Calculated properties

| compound | system | functional | remark | r(Si-H) [Å] | r(Si-Cl) [Å] | length of the Si-As bond to the substrate [Å] | height above the topmost non-hydrogen atom of the adsorbate-free surface [Å] |
|---|---|---|---|---|---|---|---|
| bare In0.5Ga0.5As(110) | Si atom (in ClH2Si; bonded to 2 H and Cl, and to As of the surface) of reacted SiH2Cl2 (split into ClH2Si (on As) and Cl (on Ga)), coverage 0.69 per nm² | r2SCAN+rVV10 | the alloy is an ordered stand-in; other products may be lower | 1.48 | 2.10 | 2.32 | 1.2 |